Calculated properties

At the r²SCAN+rVV10 level, BiSb7Te12 [#12] shows a formation energy of -0.2 eV per atom.
At the r²SCAN+rVV10 level, HfCl4 [#13] shows a formation energy of -2.2 eV per atom. Measurements on HfCl4 (P2/c) find a formation enthalpy of -239 kcal/mol.